| Compound | System | Method | Anharmonic fundamental wavenumber (along this mode alone) [cm-1] | Anharmonic first-overtone wavenumber [cm-1] | Anharmonic fundamental wavenumber (with D in place of H) [cm-1] | Anharmonic H/D wavenumber ratio | Anharmonic change of the wavenumber (from the harmonic one) [%] |
|---|---|---|---|---|---|---|---|
| periclase (magnesium oxide) | H interstitial (H(i)), charge +1, C3v symmetry, local vibrational mode: the highest of 2, mainly a stretch of O-H | r2SCAN meta-GGA | 3209 | 6154 | 2391 | 1.342 | -7.1 |